Computed values

the Ta-Nb-W-Mo compound TaNbWMo in I4/mmm (-1.5% (001) biaxial strain) was studied in MACE-MPA-0 (machine-learned potential), where its lowest optical phonon at the zone centre (negative if imaginary) equals 126.3 cm⁻¹.
Within GGA-PBEsol, Cd₂Mg₂SSe₃ in P3m1 (biaxially strained by +2% in the (112̄0) plane, cell otherwise fixed) is found to have a lowest optical phonon at the zone centre (negative if imaginary) of 33.12 cm⁻¹.
Within HSE06, the Nb-Pd-Zn compound NbPd₅Zn in P4/mmm is found to have a lowest optical phonon at the zone centre (negative if imaginary) of 106.5 cm⁻¹.
ordered Sn₀.₇₅Ge₀.₂₅O₂ in P4̄m2 (-2% (110) biaxial strain) was studied in r²SCAN+D3(BJ)-ATM, where its lowest optical phonon at the zone centre (negative if imaginary) equals 47.74 cm⁻¹, its mean electronic relative permittivity equals 3.739 and its long-wavelength refractive index (mean over directions) equals 1.934.
Within r²SCAN+D4, Ba4SeTe3 in Pmmm (-2.4% biaxial strain in the (001) plane, other dimensions held) is found to have a lowest optical phonon at the zone centre (negative if imaginary) of 39.98 cm⁻¹, a mean electronic relative permittivity of 5.396 and a long-wavelength refractive index (mean over directions) of 2.323.
Mg2Bi2S4BrCl in Cm was studied in B3LYP+SOC, where its lowest optical phonon at the zone centre (negative if imaginary) equals 34.55 cm⁻¹.
Within EAM (force field), the Ni-Cu compound Ni₃Cu in I4/mmm is found to have a lowest optical phonon at the zone centre (negative if imaginary) of 199.8 cm⁻¹.
Within r²SCAN+D3(BJ), tantalum(IV) sulfide in R3̄m (under +2.25% shear between [112̄0] and [11̄00]) is found to have a lowest optical phonon at the zone centre (negative if imaginary) of 222.9 cm⁻¹.